Simulation summary

VTaCN (space group P-3m1) by PBEsol+DMFT -> largest long-lived d-shell local moment in the paramagnetic state 0.495 Bohr magnetons, maximum instantaneous local moment of a d shell 1.814 Bohr magnetons, quasiparticle mass renormalization 1.472
WNb3 (space group Pm-3n) by r2SCAN meta-GGA (remark: without LO-TO splitting) -> highest-frequency Γ mode without LO–TO splitting 251 cm-1
Sn2CdPbSb4 (space group I-4), under biaxial strain of +1.6% in the (001) plane by DFT-LDA (remark: without LO-TO splitting) -> highest-frequency Γ mode without LO–TO splitting 172 cm-1
Be2Br3I (space group Cm) by HSE06+D3 -> crystallographic density Dx 3.407 g/cm3, average nearest-neighbor distance ⟨dNN⟩ 2.220 Å, length of lattice vector a 12.56 Å, lattice parameter b 5.648 Å, c 5.923 Å, lattice parameter β (conventional cell) 116.8 degrees
CuSc2Mg2 (space group I4/mmm), -1% [100] uniaxial strain by r2SCAN meta-GGA -> mean density of states in a window of roughly ±0.2 eV centred on EF 0.655 states/eV per atom
Al3Ga4Sb4As3 (space group R3m) by MACE-MPA-0 (machine-learned potential) -> cell volume per atom 27 Å3/atom
Ru7Ir (space group Cmm2) by HSE06 hybrid DFT (remark: doubtful: it includes the strain energy of another functional's geometry) -> E_f 0.0 eV per atom
CuW2Ta3 (space group P4/mmm) by HSE06 hybrid DFT -> mean density of states in a window of roughly ±0.2 eV centred on EF 0.786 states/eV per atom, Hill shear modulus 53.16 GPa, VRH-averaged elastic modulus E 147.6 GPa, elastic stiffness coefficient c11 313.3 GPa, elastic stiffness coefficient c12 197.1 GPa, elastic stiffness coefficient c13 163.9 GPa
MgAgAl (space group Cmcm), on the lattice of MgCuAl by DFT (PBEsol) -> computed energy gap 0.0 eV
CuAgZr2 (space group P4mm) by DFT (PBEsol) -> minimum optical phonon frequency ω_min at the Γ point (imaginary modes negative) 124.8 cm-1, ρph(300 K) in the ab plane 15.77 micro-ohm cm, phonon contribution to the c-axis resistivity at 300 K 17.55 micro-ohm cm, total EPC strength λ 0.320, electron mean free path at 300 K 7.716 nm
Zn5MgS4Se2 (space group P3m1) by PET-OMat-S (machine-learned potential) -> cell volume per atom 22 Å3/atom
MgZnO2 (space group P3m1), -1% biaxial strain in the (0001) plane by SCAN -> energy relative to the unstrained structure 1.837 meV/atom, half-trace of the in-plane stress tensor (compression negative) -2.260 GPa